| compound | method | W-C distance (new bond, first product) [Å] | Mayer bond order (MBO) of the newly formed W–C bond in the first product | net atomic charge of W in the first product by Hirshfeld partitioning [e] | length of the new aluminum–fluorine bond in the second reaction product [Å] | MBO of the newly formed Al–F bond in product 2 | charge on the aluminum centre in the second product by Hirshfeld partitioning [e] |
|---|---|---|---|---|---|---|---|
| gas-phase ligand-exchange reaction WOF4 + Al(C2H5)3 → WO(C2H5)F3 + Al(C2H5)2F | ωB97X-D3(BJ) | 2.11 | 1.00 | 0.90 | 1.67 | 1.06 | 0.63 |